First-principles data

Formula; Case; Theory; Remark; Result
Si(100)-(2×1), with one H on each dimer atom; reaction Si-H* + Hf(OMe)4 → Si-Hf(OMe)3* + MeOH (ligand exchange on a hydrogen-ended surface), 1.18 nm² cell; RPBE//r2SCAN+rVV10; not checked against measurements; "adsorption energy before reaction (negative if bound) 0.56 eV; reaction energy (from the separated reactants to the separated products) 1.15 eV; reaction energy (from the separated reactants to the adsorbed products, before desorption) 1.03 eV; desorption energy of the gaseous product 0.12 eV"
low-cristobalite SiO2(101) with 4.9 single silanol groups per square nanometre; "reaction O-SiCl3* + NH3 → O-SiCl2(NH2)* + HCl (co-reactant's ligand exchange; following O-H* + SiCl4 → O-SiCl3* + HCl; the grafted Si is bonded to one O of the surface), 1.63 nm² surface cell"; RPBE//r2SCAN+rVV10; "not checked against measurements; that state lies past the path's highest saddle"; adsorption energy before reaction (negative if bound) -0.11 eV